Calculated properties

Li2Mg3CdSc2Te8 (C2) was studied in HSE06 (remark: doubtful: it includes the strain energy of another functional's geometry), where its alloy formation enthalpy from the I-42m parent compounds LiCd<sub>2</sub>ScTe<sub>4</sub> and LiMg<sub>2</sub>ScTe<sub>4</sub> equals 0.045 meV/atom.